DFT results

Within r2SCAN+rVV10, an isolated Mo adatom on Ru(0001) with 25% W in the top layer (remark: not checked against measurements; the added element's arrangement is assumed) is found to have a hopping diffusion barrier in the easiest direction of 0.922 eV.
Within r2SCAN on HSE06 geometries, the Sn-vacancy pair (Sn_In–V_In) in InGaZnO₄ in P2/m (Ga and Zn ordered in rows, charge -1, spin 1/2, on the In site with 6 O at a mean 2.19 Å and the In site with 6 O at a mean 2.19 Å, about C1 symmetry, nucleus: Zn with 5 O at 1.97 to 2.20 Å, 2.02 Å from the atom with the most spin) (remark: the isotropic part lacks core polarization) is found to have an isotropic ⁶⁷Zn hyperfine coupling a of -26.1 MHz and an axial ⁶⁷Zn hyperfine coupling b (A∥ = a + 2b) of 3.96 MHz.
Within scalar-relativistic r2SCAN, an isolated neutral Ga–Os atom pair (lowest-energy electronic solution found, interaction potential in units of the bare nucleus–nucleus Coulomb energy) (remark: not checked against measurements) is found to have a screening function (0.8 Å apart) of 0.0109 and a screening function (0.9 Å apart) of 0.00741.
The reaction O-[C4H12NSi]* + Hf(OtBu)4 → O-Hf(OtBu)3* + [C4H12NSi]OtBu (Hf(OtBu)4 = tetrakis(tert-butoxo)hafnium) at a full inhibitor layer of bis(dimethylamino)dimethylsilane (bound by SiMe2(NMe2)2 + H* → SiC4H12N* + C2H7N; 2.1 per nm²) on amorphous SiO₂ surface bearing 4.1 OH groups per nm² (1.45 nm² of surface per supercell) was studied in ωB97M-V//r2SCAN+rVV10 (remark: not checked against measurements; one patch of a glass that a learned potential made; the slab has a lower form), where its transition-state energy (relative to the separated reactants) equals 1.57 eV, its reaction energy (from the separated reactants to the adsorbed products) equals 0.75 eV and its reaction energy (from the separated reactants to the separated products) equals 0.10 eV.